First-principles data

Q: What does r2SCAN+rVV10 give for an ultrathin sheet of monoclinic SnPtSe4 in P2/c (2-layer)?
A: The electron affinity is 4.87 eV.

Task: estimate the HSE06@PBE result for a sheet of Bi3SbTe4Se2 (remark: doubtful).
Answer: electron affinity 4.21 eV

Task: estimate the r2SCAN+D3(BJ) result for an ultrathin sheet of orthorhombic PbO (2-layer).
Answer: electron affinity 2.13 eV

Q: What does DFT (LDA) give for a sheet of HgTiO2Cl2 (remark: doubtful)?
A: The electron affinity is 6.01 eV.

Q: What does rSCAN give for a (0001)-oriented 4H-Ge surface (6.7 Å film with H-terminated surfaces)?
A: The electron affinity is 4.06 eV.

Q: What does DFT-HSE06 give for a (001)-oriented Si surface (13.6 Å film with H-terminated surfaces)?
A: The electron affinity is 3.66 eV.

Task: estimate the DFT-PBEsol result for a (11-20)-oriented trigonal ordered Si0.5Ge0.25Sn0.25 surface in P3m1 (10.3 Å film with H-terminated surfaces).
Answer: electron affinity 3.55 eV

Q: What does DFT-PBEsol give for the (001) surface of monoclinic GaAlO3 in C2/m (11.1 Å film)?
A: The electron affinity is 4.82 eV.

Q: What does rev-vdW-DF2 give for an ultrathin sheet of tetragonal BiOI in P4/nmm (1 monolayer)?
A: The electron affinity is 4.94 eV.

Task: estimate the DFT-PBEsol result for the (001) surface of TiO2 in Pnma (18.0 Å film).
Answer: electron affinity 3.97 eV
In the lab, TiO2 (phase not stated) shows an electron affinity of 3.9 eV.

Q: What does WC give for a sheet of Hf2ZrSe6 in R-3 (2 layers)?
A: The electron affinity is 5.24 eV.

Task: estimate the DFT-HSE06 result for an ultrathin sheet of tetragonal BaSnF4 (2-layer).
Answer: electron affinity 1.87 eV